First-principles data

Calculations on an antiparallel bilayer of H-MoTe2 midway between AbA BaB and AbA CbC stacking (sites lettered from the bottom, anions in capitals) with rev-vdW-DF2 in Quantum ESPRESSO on VASP's geometries (remark: not checked against measurements; sensitive to the choice of valence shells) yield an E − E(AbA BaB) of 34.50 meV per unit cell.

Calculations on a Cl atom (in Cl3Ta; bonded to Ta) of reacted TaCl5 (split into Cl3Ta (on Mo) and 2 × Cl (on Mo)) on bare Mo(110) (coverage 0.89 per nm²) with PBEsol ΔSCF on r²SCAN+rVV10 geometries (remark: its lab check passed, but had no case like this; other products may be lower; a charge-transfer final state, so the main line may lie higher) yield a Cl 2p3/2 core-level binding energy relative to EF (calibrated against one experimental peak) of 198.67 eV.

With DD-r²SCAN, we obtain for the point defect V_Ga in indium gallium zinc oxide (InGaZnO₄) (P2/m, no. 10) (with its cations ordered, net spin 1 μB at charge 0 and 0 μB at charge -1) (remark: one charge is never the lowest (negative U); the same atoms are lower as another defect; such values missed their lab check) a Franck–Condon shift dFC in charge state 0, from the geometry of charge state -1 of 1.50 eV, a Huang–Rhys factor S for relaxation in charge state 0 from the geometry of charge state -1 of 49, an effective mode energy in charge state 0, one-dimensional 0/-1 configuration coordinate of 27 meV, a Franck–Condon shift dFC in charge state -1, from the geometry of charge state 0 of 1.62 eV, a Huang–Rhys factor S for relaxation in charge state -1 from the geometry of charge state 0 of 54 and an effective mode energy in charge state -1, one-dimensional 0/-1 configuration coordinate of 27 meV.

With r²SCAN+rVV10, we obtain for a substrate-free HfO₂ film with a thickness of 6 cation layers, cut parallel to the (001) plane of the polar Pca21 crystal (polar axis c, 1×2 cell, with 2 × (OH⁻ added on the positive face and H⁺ added on the negative face), doped with 1 Ce for Hf per 52 Å² cell, dopants in the outermost cation layer at the polarization's positive face) (remark: not checked against measurements; sensitive to the arrangement of H) a vacuum-level offset of the doped film minus that of the undoped film (positively polarized surface relative to negatively polarized surface) of 0.02 eV.